Calculated properties

Ge3Si (P3m1), neutral vacant Si site (site 1 of 3), 36-atom cell, Si-rich / PET-OMat-S (machine-learned potential) / energy of formation 2.5 eV
AuAg7 (Pmm2), neutral Ag vacancy (site 1 of 7), 32-atom cell / PBE / density of states N(E) averaged over approximately E_F ± 0.4 eV 0.262 states/eV per atom